Compound & System & Theory & Mixing energy relative to isostructural GeP and SiP sheets [meV per atom] \\
\hline
Si5GeP6 & nanosheet & MACE-MPA-0 (machine-learned potential) & -1.041 \\